DFT results

When barium lead oxide (BaPbO3) (space group #74) is calculated with DFT-r2SCAN, the bulk modulus is 117 GPa. When the (001) surface plane of Nd4Ni3Ga intermetallic (space group #25) is calculated with DFT-r2SCAN (remark: on the first side of (001), N next to Nd, H to Nd and Ni), the barrier to splitting adsorbed NH3 in r2SCAN is 0.62 eV, the energy of NH3's fragments side by side in r2SCAN is -1.86 eV and the transition-state energy for splitting NH3 in r2SCAN is -0.088 eV. When the neutral oxygen vacancy in xanthiosite (Ni3As2O8) (space group #14) (O-rich) is calculated with r²SCAN+U, the formation energy is 2.7 eV. We ran DD-r²SCANH with spin-orbit coupling on Al5Sb3Te3 (space group #8) and found that its calculated band gap is 1.8 eV. We ran r²SCAN+rVV10 on zirconium tantalum silicide (Zr5TaSi4) (space group #83) and found that its shear modulus is 105 GPa and its Young's modulus is 257 GPa. We ran r²SCAN+rVV10 on lanthanum thallium oxide (La3TlO) (space group #221) and found that its density is 8.17 g/cm³, its energy above competing phases is -59 meV/atom, its cohesive energy is 5.13 eV/atom and its states at Fermi level is 0.57 per eV per atom. We ran r²SCAN+U on manganese vanadium oxide (Mn5V4O12) (space group #15) and found that its largest atomic moment is 4.01 μB, its magnetisation is 0.15 T and its lead of parallel spins over the best other order is -21 meV per magnetic atom. We ran DFT-r2SCAN on Nb3Rh7 (space group C2/m) and found that its density is 11.22 g/cm³, its energy above competing phases is 16 meV/atom, its cohesive energy is 6.28 eV/atom and its states at Fermi level is 0.69 per eV per atom. We ran DFT-r2SCAN on the (111) surface plane of Co21Ge2B6 (space group #225) and found that its adsorption energy of H2O by r2SCAN is -0.71 eV. When Pb2Bi2NiTi3O12 (space group P1) is calculated with r²SCAN+U+rVV10, the volume is 13 Å³ per atom. When the (100) surface plane of LiGd5 intermetallic (space group #51) is calculated with DFT-r2SCAN, the adsorption energy of H by r2SCAN is -0.99 eV, the adsorption energy of N by r2SCAN is -3.08 eV and the adsorption energy of H less that of N by r2SCAN is 2.09 eV. When Fe7Al intermetallic (space group #139) is calculated with r²SCAN+rVV10, the magnetic moment is 2.2 μB per atom. We ran DFT-HSE06 on zirconium tin oxide (Zr3SnO8) (space group #2) and found that its calculated least direct gap is 4.92 eV and its calculated band gap with spin-orbit coupling is 4.89 eV. When rubidium zinc arsenide (Rb2Zn5As4) (space group #63) is calculated with r²SCANh, the formation energy is -0.5 eV per atom. We ran DFT-r2SCAN on barium zinc germanide (Ba2Zn3Ge5) (space group #72) and found that its bulk modulus is 58 GPa. When lanthanum scandium platinum germanide (LaScPt2Ge2) (space group #164) is calculated with DFT-r2SCAN, the bulk modulus is 122 GPa.